* BaCu (P63/mmc): r²SCAN resistivity rise at 300 K 0.34 % per K, resistivity at 77 K 6.8 μΩ cm, resistivity of 8nm wire along best of three axes at 300 K 50 μΩ cm, current weighted mean free path at 300 K 11 nm, Drude lifetime at 300 K 21 fs, electronic thermal conductivity by Wiedemann Franz at 300 K 23 W/(m K)
* Cd3Tb (P63/mmc): r²SCAN resistivity rise at 300 K 0.34 % per K, resistivity at 77 K 6.2 μΩ cm, resistivity of 8nm wire along best of three axes at 300 K 42 μΩ cm, current weighted mean free path at 300 K 6.3 nm, Drude lifetime at 300 K 9.2 fs, electronic thermal conductivity by Wiedemann Franz at 300 K 26 W/(m K)
* Heusler Cu2InSc (Fm-3m): r²SCAN resistivity rise at 300 K 0.36 % per K, resistivity at 77 K 2.5 μΩ cm, resistivity of 8nm wire along best of three axes at 300 K 25 μΩ cm, current weighted mean free path at 300 K 10 nm, Drude lifetime at 300 K 14 fs, electronic thermal conductivity by Wiedemann Franz at 300 K 52 W/(m K)
* AlOZr3 (Cmcm): r²SCAN resistivity rise at 300 K 0.38 % per K, resistivity at 77 K 5.0 μΩ cm, resistivity of 8nm wire along best of three axes at 300 K 25 μΩ cm, current weighted mean free path at 300 K 4.5 nm, Drude lifetime at 300 K 9.8 fs, electronic thermal conductivity by Wiedemann Franz at 300 K 19 W/(m K)
* MgSr2Zn7 (P-4m2): r²SCAN resistivity rise at 300 K 0.35 % per K, resistivity at 77 K 4.3 μΩ cm, resistivity of 8nm wire along best of three axes at 300 K 27 μΩ cm, current weighted mean free path at 300 K 5.8 nm, Drude lifetime at 300 K 6.9 fs, electronic thermal conductivity by Wiedemann Franz at 300 K 35 W/(m K)
* La7Ni3 (P63mc): r²SCAN resistivity rise at 300 K 0.34 % per K, resistivity at 77 K 88 μΩ cm, resistivity of 8nm wire along best of three axes at 300 K 310 μΩ cm, current weighted mean free path at 300 K 0.89 nm, Drude lifetime at 300 K 4.0 fs, electronic thermal conductivity by Wiedemann Franz at 300 K 1.9 W/(m K)
* SmRhGe (Pnma): r²SCAN resistivity rise at 300 K 0.35 % per K, resistivity at 77 K 14 μΩ cm, resistivity of 8nm wire along best of three axes at 300 K 74 μΩ cm, current weighted mean free path at 300 K 3.2 nm, Drude lifetime at 300 K 7.3 fs, electronic thermal conductivity by Wiedemann Franz at 300 K 9.9 W/(m K)
* Si2Ta (I4/mmm): r²SCAN resistivity rise at 300 K 0.40 % per K, resistivity at 77 K 0.94 μΩ cm, resistivity of 8nm wire along best of three axes at 300 K 26 μΩ cm, current weighted mean free path at 300 K 14 nm, Drude lifetime at 300 K 15 fs, electronic thermal conductivity by Wiedemann Franz at 300 K 75 W/(m K)
* C2NZr3 (P-3m1): r²SCAN resistivity rise at 300 K 0.50 % per K, resistivity at 77 K 0.70 μΩ cm, resistivity of 8nm wire along best of three axes at 300 K 28 μΩ cm, current weighted mean free path at 300 K 14 nm, Drude lifetime at 300 K 15 fs, electronic thermal conductivity by Wiedemann Franz at 300 K 60 W/(m K)
* Ti4CO (I41md): r²SCAN resistivity rise at 300 K 0.44 % per K, resistivity at 77 K 2.7 μΩ cm, resistivity of 8nm wire along best of three axes at 300 K 33 μΩ cm, current weighted mean free path at 300 K 6.5 nm, Drude lifetime at 300 K 18 fs, electronic thermal conductivity by Wiedemann Franz at 300 K 20 W/(m K)
* B19 MoIr (Pmma): PBEsol + spin-orbit coupling resistivity rise at 300 K 0.37 % per K, resistivity at 77 K 1.4 μΩ cm, resistivity of 8nm wire along best of three axes at 300 K 18 μΩ cm, current weighted mean free path at 300 K 7.0 nm, Drude lifetime at 300 K 10 fs, electronic thermal conductivity by Wiedemann Franz at 300 K 62 W/(m K)
* MnP-type TeZr: r²SCAN resistivity rise at 300 K 0.36 % per K, resistivity at 77 K 14 μΩ cm, resistivity of 8nm wire along best of three axes at 300 K 100 μΩ cm, current weighted mean free path at 300 K 6.1 nm, Drude lifetime at 300 K 15 fs, electronic thermal conductivity by Wiedemann Franz at 300 K 9.1 W/(m K)
* AlBa2Mg16 (R3m): r²SCAN resistivity rise at 300 K 0.36 % per K, resistivity at 77 K 6.0 μΩ cm, resistivity of 8nm wire along best of three axes at 300 K 69 μΩ cm, current weighted mean free path at 300 K 7.8 nm, Drude lifetime at 300 K 15 fs, electronic thermal conductivity by Wiedemann Franz at 300 K 19 W/(m K)
* B2Rh5Sc3 (P4/mbm): r²SCAN resistivity rise at 300 K 0.40 % per K, resistivity at 77 K 2.1 μΩ cm, resistivity of 8nm wire along best of three axes at 300 K 13 μΩ cm, current weighted mean free path at 300 K 12 nm, Drude lifetime at 300 K 21 fs, electronic thermal conductivity by Wiedemann Franz at 300 K 44 W/(m K)
* Ru (P63/mmc): r²SCAN resistivity rise at 300 K 0.37 % per K, resistivity at 77 K 2.1 μΩ cm, resistivity of 8nm wire along best of three axes at 300 K 19 μΩ cm, current weighted mean free path at 300 K 3.9 nm, Drude lifetime at 300 K 4.6 fs, electronic thermal conductivity by Wiedemann Franz at 300 K 50 W/(m K)
* CuMg2 (Fddd): r²SCAN resistivity rise at 300 K 0.37 % per K, resistivity at 77 K 0.91 μΩ cm, resistivity of 8nm wire along best of three axes at 300 K 18 μΩ cm, current weighted mean free path at 300 K 23 nm, Drude lifetime at 300 K 23 fs, electronic thermal conductivity by Wiedemann Franz at 300 K 110 W/(m K)
* ZrNbP (Pnma): r²SCAN resistivity rise at 300 K 0.39 % per K, resistivity at 77 K 3.8 μΩ cm, resistivity of 8nm wire along best of three axes at 300 K 55 μΩ cm, current weighted mean free path at 300 K 6.0 nm, Drude lifetime at 300 K 13 fs, electronic thermal conductivity by Wiedemann Franz at 300 K 20 W/(m K)
* SrAu5 (P6/mmm): r²SCAN resistivity rise at 300 K 0.34 % per K, resistivity at 77 K 3.6 μΩ cm, resistivity of 8nm wire along best of three axes at 300 K 16 μΩ cm, current weighted mean free path at 300 K 8.9 nm, Drude lifetime at 300 K 8.2 fs, electronic thermal conductivity by Wiedemann Franz at 300 K 47 W/(m K)
* YAgSb2 (P4/nmm): r²SCAN resistivity rise at 300 K 0.35 % per K, resistivity at 77 K 4.5 μΩ cm, resistivity of 8nm wire along best of three axes at 300 K 43 μΩ cm, current weighted mean free path at 300 K 10 nm, Drude lifetime at 300 K 9.5 fs, electronic thermal conductivity by Wiedemann Franz at 300 K 30 W/(m K)
* AuCaMg2 (Cmcm): PBEsol + spin-orbit coupling resistivity rise at 300 K 0.36 % per K, resistivity at 77 K 2.6 μΩ cm, resistivity of 8nm wire along best of three axes at 300 K 24 μΩ cm, current weighted mean free path at 300 K 12 nm, Drude lifetime at 300 K 18 fs, electronic thermal conductivity by Wiedemann Franz at 300 K 47 W/(m K)
* Hf (P63/mmc): PBEsol + spin-orbit coupling resistivity rise at 300 K 0.34 % per K, resistivity at 77 K 10 μΩ cm, resistivity of 8nm wire along best of three axes at 300 K 51 μΩ cm, current weighted mean free path at 300 K 1.9 nm, Drude lifetime at 300 K 4.5 fs, electronic thermal conductivity by Wiedemann Franz at 300 K 15 W/(m K)
* AsPtY (P63/mmc): r²SCAN resistivity rise at 300 K 0.35 % per K, resistivity at 77 K 8.7 μΩ cm, resistivity of 8nm wire along best of three axes at 300 K 53 μΩ cm, current weighted mean free path at 300 K 8.4 nm, Drude lifetime at 300 K 12 fs, electronic thermal conductivity by Wiedemann Franz at 300 K 17 W/(m K)
* GeSb3Zr5 (P63/mcm): PBEsol + spin-orbit coupling resistivity rise at 300 K 0.36 % per K, resistivity at 77 K 9.5 μΩ cm, resistivity of 8nm wire along best of three axes at 300 K 66 μΩ cm, current weighted mean free path at 300 K 4.9 nm, Drude lifetime at 300 K 12 fs, electronic thermal conductivity by Wiedemann Franz at 300 K 12 W/(m K)
* Ba2IrN2Pt (Pmmm): PBEsol + spin-orbit coupling resistivity rise at 300 K 0.44 % per K, resistivity at 77 K 0.90 μΩ cm, resistivity of 8nm wire along best of three axes at 300 K 5.8 μΩ cm, current weighted mean free path at 300 K 31 nm, Drude lifetime at 300 K 43 fs, electronic thermal conductivity by Wiedemann Franz at 300 K 120 W/(m K)
* Cu4Ge4Y3 (Immm): r²SCAN resistivity rise at 300 K 0.36 % per K, resistivity at 77 K 3.3 μΩ cm, resistivity of 8nm wire along best of three axes at 300 K 31 μΩ cm, current weighted mean free path at 300 K 16 nm, Drude lifetime at 300 K 23 fs, electronic thermal conductivity by Wiedemann Franz at 300 K 35 W/(m K)
* Co3Ge7 (Im-3m): r²SCAN resistivity rise at 300 K 0.37 % per K, resistivity at 77 K 6.7 μΩ cm, resistivity of 8nm wire along best of three axes at 300 K 140 μΩ cm, current weighted mean free path at 300 K 14 nm, Drude lifetime at 300 K 35 fs, electronic thermal conductivity by Wiedemann Franz at 300 K 15 W/(m K)
* Zr5Sn3N (P63/mcm): PBEsol + spin-orbit coupling resistivity rise at 300 K 0.37 % per K, resistivity at 77 K 11 μΩ cm, resistivity of 8nm wire along best of three axes at 300 K 56 μΩ cm, current weighted mean free path at 300 K 4.1 nm, Drude lifetime at 300 K 12 fs, electronic thermal conductivity by Wiedemann Franz at 300 K 11 W/(m K)
* Au4CaMg2 (I4/mmm): r²SCAN resistivity rise at 300 K 0.35 % per K, resistivity at 77 K 2.3 μΩ cm, resistivity of 8nm wire along best of three axes at 300 K 28 μΩ cm, current weighted mean free path at 300 K 16 nm, Drude lifetime at 300 K 15 fs, electronic thermal conductivity by Wiedemann Franz at 300 K 66 W/(m K)
* AuGaZr (P-6m2): r²SCAN resistivity rise at 300 K 0.35 % per K, resistivity at 77 K 10 μΩ cm, resistivity of 8nm wire along best of three axes at 300 K 100 μΩ cm, current weighted mean free path at 300 K 15 nm, Drude lifetime at 300 K 18 fs, electronic thermal conductivity by Wiedemann Franz at 300 K 13 W/(m K)
* Be13Er (Fm-3c): r²SCAN resistivity rise at 300 K 0.57 % per K, resistivity at 77 K 0.49 μΩ cm, resistivity of 8nm wire along best of three axes at 300 K 39 μΩ cm, current weighted mean free path at 300 K 14 nm, Drude lifetime at 300 K 20 fs, electronic thermal conductivity by Wiedemann Franz at 300 K 53 W/(m K)
* filled skutterudite Ge12Pt4Sr: PBEsol + spin-orbit coupling resistivity rise at 300 K 0.35 % per K, resistivity at 77 K 17 μΩ cm, resistivity of 8nm wire along best of three axes at 300 K 120 μΩ cm, current weighted mean free path at 300 K 2.7 nm, Drude lifetime at 300 K 5.2 fs, electronic thermal conductivity by Wiedemann Franz at 300 K 7.9 W/(m K)
* CoTa2 (I4/mcm): r²SCAN resistivity rise at 300 K 0.36 % per K, resistivity at 77 K 8.0 μΩ cm, resistivity of 8nm wire along best of three axes at 300 K 59 μΩ cm, current weighted mean free path at 300 K 2.8 nm, Drude lifetime at 300 K 7.5 fs, electronic thermal conductivity by Wiedemann Franz at 300 K 15 W/(m K)